Calculated properties

Within HSE06, a sulfur substitutional on nitrogen paired with a boron vacancy defect (S_N–v_B) in zincblende BN (charge +1, spin 1/2, about Cs symmetry, nucleus: B with 4 N at 1.55 to 1.58 Å, 1.55 Å from the atom with the most spin, mean of 2 alike) (remark: may be spin-contaminated; in a test radical the isotropic part was over 25% off the all-electron value) is found to have an isotropic ¹¹B hyperfine coupling a of -16.4 MHz and an axial ¹¹B hyperfine coupling b (A∥ = a + 2b) of 2.77 MHz.